gas-phase reaction W(OEt)6 → W(OEt)5 + OEt
functional: a collision-limit estimate on r²SCAN-D4//PBE0-D3(BJ)
remark: not checked against measurements
log10 of an upper bound on the high-pressure rate constant in s⁻¹ at 200 °C: -14.8
log10 of an upper bound on the high-pressure rate constant in s⁻¹ at 300 °C: -8.5
log10 of an upper bound on the high-pressure rate constant in s⁻¹ at 400 °C: -4.1

clean Si(001)-2×1, calculated in a cell of four dimers, neutral Ge atom on Si's site, 1.18 nm² supercell
functional: r²SCAN+rVV10
change in the cell's outward dipole (with Ge in the top atomic layer, from the slab with Ge in the ninth atomic layer): 0.02 e Å
change in the cell's outward dipole (with Ge in the second atomic layer, from the slab with Ge in the ninth atomic layer): 0.01 e Å
change in the cell's outward dipole (with Ge in the third atomic layer (between the dimer rows), from the slab with Ge in the ninth atomic layer): 0.01 e Å
change in the cell's outward dipole (with Ge in the third atomic layer (under a dimer row), from the slab with Ge in the ninth atomic layer): -0.02 e Å
change in the cell's outward dipole (with Ge in the fourth atomic layer (between the dimer rows), from the slab with Ge in the ninth atomic layer): 0.01 e Å
change in the cell's outward dipole (with Ge in the fourth atomic layer (under a dimer row), from the slab with Ge in the ninth atomic layer): 0.00 e Å

SiI₃CH₃/t-WSi₂(112) (Si-terminated)
functional: optB88-vdW//rev-vdW-DF2
remark: the same calculation in rev-vdW-DF2 missed its lab check
ΔE_ads (negative for stable adsorption): -0.89 eV
ΔE_form (ref. CH₄(g), SiH₄(g), HI(g), H₂(g)): -2.90 eV

a 5-atom Ir cluster on Rh(111), lowest form found, unreacted with the surface
functional: RPBE
remark: the same calculation in r2SCAN+rVV10 missed its lab check
binding energy per atom relative to isolated adatoms (positive = bound): 0.94 eV
single-atom removal energy, referenced to an isolated adatom on the surface: 1.45 eV
E_f/atom, referenced to the bulk metal: 1.15 eV
E_bind per atom, free-atom reference (positive = stable): 5.38 eV
energy cost of dividing into two surface-bound clusters with 3 and 2 atoms: 1.67 eV

I atom loss from gas-phase SnBrI⁻ to give SnBr⁻
functional: ωB97M-V//ωB97X-D3(BJ)
remark: not checked against measurements
dissociation energy at 0 K: 3.03 eV

amorphous HfO2 between Ti3AlC(001) electrodes, added Al atom (bonded to 1 O at 1.87 Å, 1 C at 2.07 Å and 1 Al at 2.83 Å; in the electrode's outer plane) at Al on Ti's site (in the electrode's outer plane) in a stack
functional: r²SCAN ΔSCF
remark: atoms' shifts narrowly missed their lab check; one small model of the interface; the stack's own moments are left out
XPS binding energy of Al 2p with respect to the Fermi level, calibrated to a single experimental line: 73.72 eV

supported Cu_2 cluster on surface-fluorinated α-Al₂O₃(0001) carrying 15.3 bridge-bonded F atoms/nm², lowest-energy flat-lying configuration
functional: r²SCAN+rVV10
shortest intracluster Cu–Cu distance: 2.18 angstrom
min. distance to a surface fluorine atom: 3.08 angstrom
overall charge state of the cluster from Bader charge analysis: 0.06 e
Hirshfeld net spin population N↑ − N↓ of the cluster: 0.0 Bohr magnetons
cluster–substrate binding energy excluding the relaxation of the detached cluster (positive = bound): 0.23 eV

zinc-blende indium antimonide (space group #216), Si interstitial (Siᵢ), using elemental reference phases for the atomic chemical potentials
functional: HSE
remark: an unsure finite-size correction; a lower state may be missing; not checked against measurements
formation energy with the Fermi level at midgap: 2.42 eV
ground-state defect charge for E_F − E_V = E_g/2: 2 e
formation energy E_f of the defect with charge +2 for a Fermi level at the top of the valence band: 2.06 eV